Formula, Symmetry, Method, Result
Sc2MnGe2, P4/mbm, DFT-r2SCAN, interband ε2 (3 eV) 12; interband ε2 (5 eV) 12
C24H20N4O4, P-1, r2SCAN+rVV10 shifted to the HSE06 gap, refractive index at long wavelengths 1.86; electronic permittivity 3.46; refractive index at 589 nm 1.95; birefringence at long wavelengths 0.547; birefringence at 589 nm 0.670; Abbe number 11
Ba8Ag2Ge, Cm, DFT-r2SCAN, volume 49.2 Å³/atom
Y2Cr2O7, I41/a, DFT-HSE06, sizes of the largest moments within atomic spheres (Cr) 1.73 μB
Tl2RhCl6, R-3, r2SCAN+rVV10, mean Bader basin volume (Tl) 27.5 Å³; mean Bader basin volume (Rh) 12.4 Å³; mean Bader basin volume (Cl) 25.3 Å³
MgFe2RuC, P4/mmm, DFT-r2SCAN, nearest neighbours (Fe–C) 1.94 Å; nearest neighbours (Ru–C) 2.03 Å; nearest neighbours (Mg–Ru) 2.75 Å
Ca3MgCu2, C2/m, DFT-r2SCAN, resistivity times mean free path along worst axis 22.0 ×10⁻¹⁶ Ω m²
calcium zirconium oxide, Pnma, DFT-HSE06, calculated band gap 5.22 eV
Mn4FeCo3, Immm, DFT-r2SCAN, volume 12.1 Å³/atom
NiTaO4, P2/c, r2SCAN+U, field gradient Vzz (Ni) -4.52 ×10²¹ V/m²; field gradient's asymmetry (Ni) 0.01; quadrupole coupling size (Ni) 17.7 MHz; highest NQR line (Ni) 8.85 MHz; field gradient Vzz (Ta) 15.2 ×10²¹ V/m²; field gradient's asymmetry (Ta) 0.52
Ca2Ag2US6, C2/m, r2SCAN+rVV10 shifted to the HSE06 gap, calculated onset above band gap 0.09 eV; onset of direct absorption at 10 per μm 2.15 eV; direct absorption at 589 nm 6.6 per μm; efficiency of an ideal solar cell 0.5 μm thick by direct absorption 26.8 %
Co7Sn8, P2/m, DFT-r2SCAN, "electrons per atom (filled shells, Co 3d) 8.0; band centre from the Fermi level (filled shells, Co 3d) -1.94 eV; electrons per atom (filled shells, Sn 5s) 1.5; band centre from the Fermi level (filled shells, Sn 5s) -7.64 eV; electrons per atom (filled shells, Sn 5p) 2.7; band centre from the Fermi level (filled shells, Sn 5p) -3.64 eV"
BaAu2SiTe4, I222, r2SCAN+rVV10, elastic constant (C11) 73.2 GPa; elastic constant (C12) 29.8 GPa; elastic constant (C13) 17.4 GPa; elastic constant (C22) 30.5 GPa; elastic constant (C23) 20.7 GPa; elastic constant (C33) 34.3 GPa
Y2PSe, Pmmn, DFT-r2SCAN, reflectance (450 nm) 23 %; reflectance (550 nm) 15 %; reflectance (633 nm) 9 %; reflectance (650 nm) 10 %
BiCuF6, C2/m, r2SCAN+U+rVV10, energy of formation -2.04 eV/atom
BaMnCoAs2, I-4m2, DFT-r2SCAN, largest spin moment within a sphere 3.67 μB